DFT results

Crystal	Space group	System	Theory	Result
PaSbTe	I4/mmm	no spin	r2SCAN+rVV10	bulk elastic modulus 80 GPa
Fe2OCl4	C2/m	-	r2SCAN+rVV10	formation energy from the elements -1.25 eV/atom